transition-state theory on rev-vdW-DF2//r2SCAN+rVV10 (no better than guessing on published processes) run on clean Mo(110) vs. amorphous SiO2 with 4.1 OH/nm², initial uptake of bis(tert-butylimido)bis(dimethylamido)molybdenum after the inhibitor 3-hexyne (100 Pa; a full layer wherever it stays), precursor at 10 Pa (remark: this method missed its lab check on sticking probabilities; first steps on ideal surfaces, not a film's selectivity; one patch of a glass that a learned potential made; the slab has a lower form; this approach missed its lab check on selectivity; uptake on Mo(110) is rough; uptake on SiO2 may be too high) finished: log10 of the uptake selectivity for Mo(110) over SiO2 (ratio of rates) at 150 °C = -50.5, log10 of the uptake selectivity for Mo(110) over SiO2 (ratio of rates) at 250 °C = -43.0, log10 of the uptake selectivity for Mo(110) over SiO2 (ratio of rates) at 350 °C = -37.9